Q: What does r2SCAN shifted to the HSE06 gap give for triclinic Na2Ra2UO2S4 (P-1, triclinic)?
A: The long-wavelength index of refraction is 2.13, the electronic dielectric constant is 4.52, the real part of the complex refractive index at 589 nm is 2.26, the birefringence Δn at long wavelengths is 0.188, the birefringence at 589 nm is 0.296 and the absorption threshold for vertical transitions at α = 1 μm⁻¹ is 2.85 eV.

Q: What does r2SCAN give for NbCo3 (P63/mmc)?
A: The formation energy from the elements is 0.0 eV atom⁻¹.
When NbCo3 (phase not stated) is measured, the formation enthalpy is -14.1 kcal/mol (298 K).